DFT results

Compound  Symmetry  System  Method  Remark  Result
TiSi2  Cmcm  Ar interstitial migration, path involves Si kick-out, forming Ar_Si  RPBE on rescaled r2SCAN geometries  not checked against measurements; the lowest interstitial has a host atom off its site, which may take a high barrier to reach; the small cell strains the interstitial, raising its energy; the small cell strains the saddle, raising its energy; the barrier within one plane is at rougher settings; one hop wasn't confirmed by a DFT saddle, so a barrier may be higher; a lower path may have been missed; reaching this path from the most stable site may cost more  migration energy Em within the (010) plane excluding ZPE 0.92 eV; energy barrier to diffusion parallel to the (010) plane with zero-point vibrational energy from r2SCAN 0.90 eV
Mo2C  Pbcn  S interstitial migration, at the energy minimum S displaces one C atom and sits on its lattice site  DFT-r2SCAN  not checked against measurements; the lowest interstitial has a host atom off its site, which may take a high barrier to reach; in the undisturbed crystal it would dissolve less, bind to vacancies more strongly and perhaps move faster; reaching this path from the most stable site may cost more  migration energy Em within the (010) plane excluding ZPE 2.37 eV; Em in the (010) plane (incl. ZPE) 2.36 eV